Computed values

transition-state theory on r2SCAN+rVV10 predicts that the etch step (*O)3Si(CH3) + HF(g) → (*O)3SiF + CH4(g) (HF replacing CH3) on amorphous SiO2 with 4.1 Si-CH3 per nm² (at the Si that starts bonded to O at 1.61, O at 1.64, O at 1.66 and C at 1.84 Å, whose 1.84 Å bond breaks, 1.45 nm² cell) (remark: this method missed its lab check on barriers; may include the release of crowding strain; one patch of a glass that a learned potential made; one site of one small amorphous model) has a log10 of the reaction rate per free site in s⁻¹ from the gas phase at 1 Torr and 25 °C of -22.8, a log10 of the reaction rate per free site in s⁻¹ from the gas phase at 1 Torr and 250 °C of -12.0, a log10 of the reaction rate per free site in s⁻¹ from the gas phase at 1 Torr and 600 °C of -6.2, a common logarithm of the rate coefficient in s⁻¹ for crossing the barrier from the adsorbed state at 25 °C of -20.2, a common logarithm of the rate coefficient in s⁻¹ for crossing the barrier from the adsorbed state at 250 °C of -6.6 and a common logarithm of the rate coefficient in s⁻¹ for crossing the barrier from the adsorbed state at 600 °C of 0.6.
RPBE gives a near-interface Si dangling-bond defect (two Ge neighbors, one O neighbor) in HfO2/SiO2/strained Si0.75Ge0.25(001) (lattice-matched in plane to Si) (0.4 Å into the Si0.75Ge0.25 from interface 4, the lower (001) face of Si0.75Ge0.25 against SiO2, total charge 0, reaction: Si-H + HF → Si-F + H2) (remark: one path at one site in one model; the products have a lower arrangement; not checked against measurements) an Ea,rev of 2.25 eV and a ΔE_rxn of -0.57 eV.
CCSD(T)//ωB97X-D3(BJ) gives the gas-phase dissociative ionization e⁻ + SiH3(Me-amd) → SiH2(Me-amd)⁺ + H + 2 e⁻ (Me-amd: N,N'-dimethylacetamidinato) (remark: not checked against measurements) a minimum energy thermochemically required for the reaction at 0 K of 8.28 eV.
PBE0-D3(BJ) gives gaseous TaCl4(acac) (acac: acetylacetonato) an electric dipole moment of 7.01 D, a highest occupied molecular orbital (HOMO) energy of -7.96 eV, a computed HOMO–LUMO gap of 4.63 eV, a ZPE of 310.6 kJ mol⁻¹, a standard absolute molar entropy, 298 K of 534 J/(mol K) and a harmonic ν̃ of the most intense IR band of 1634 1/cm.